gas-phase dissociation Ga(tBu) → Ga + tBu by PBE0-D3(BJ)//ωB97X-D3(BJ) (remark: not checked against measurements) -> bond strength (BDE, 0 K) 2.03 eV
gas-phase dissociation TiCl2(NMe2)2 → TiCl2(NMe2) + NMe2 by r2SCAN-D4//ωB97X-D3(BJ) (remark: not checked against measurements) -> bond strength (BDE, 0 K) 3.19 eV